Computed values

Sc3P2Te in P63/mmc
functional: r²SCAN+rVV10
mass per unit volume: 4.37 g/cc
decomposition energy (negative if stable): -9 meV atom⁻¹
E<sub>coh</sub> per atom: 5.38 eV per atom
density of states at the Fermi level: 0.27 per eV per atom

La8Mg2N9 in R-3m
functional: r2SCAN
mass per unit volume: 6.40 g/cc
decomposition energy (negative if stable): 17 meV atom⁻¹
E<sub>coh</sub> per atom: 5.50 eV per atom
density of states at the Fermi level: 0.16 per eV per atom

LiPr<sub>2</sub>FeO<sub>6</sub> in P2<sub>1</sub>/c, no. 14, double counting: following, bands: pbesol, kelvin: 600, wavelength: 633
functional: PBEsol+DMFT at 600 K with no U on the anions
remark: 4f levels left out
E<sub>g</sub> (paramagnetic, DMFT optics): 1.3 eV
633 nm optical reflectivity within DMFT: 26 %
optical absorption coefficient α at λ = 633 nm (DMFT): 15.4 per μm
optical absorption edge of the insulator at α = 5 μm⁻¹ from dynamical mean-field theory: 1.6 eV
solar absorptance α<sub>s</sub> of a 200 nm thick film (DMFT): 59 %

Sr<sub>2</sub>LaTa<sub>3</sub>O<sub>11</sub> in Pn-3, no. 201
functional: PBE0
calculated minimum direct energy gap: 2.69 eV
calculated fundamental gap including spin–orbit effects: 2.69 eV
mass per unit volume: 7.33 g/cc
decomposition energy (negative if stable): 172 meV atom⁻¹